Computed values

| formula | space group | system | functional | result |
|---|---|---|---|---|
| α-AlF₃ | - | under biaxial strain of +1% in the (0001) plane | PBEsol | lattice strain perpendicular to the (0001) planes -0.290 % |
| InAl2N3 | I-4m2 | on the lattice of GaAl2N3 | PET-MAD-S 1.6 (machine-learned potential) | minimum optical phonon frequency ω_min at the Γ point (imaginary modes negative) 157.5 cm^-1 |
| In₂GaAs₂Sb | Imm2, No. 44 | (001) in-plane biaxial strain of +1.5%, no out-of-plane cell relaxation | MACE-MPA-0 (machine-learned potential) | E(ε) − E(0) 4.204 meV/atom; mean in-plane stress (negative in compression) 1.462 GPa |
| Cd₂SSe | P3m1, No. 156 | - | PBE | minimum optical phonon frequency ω_min at the Γ point (imaginary modes negative) 34.61 cm^-1 |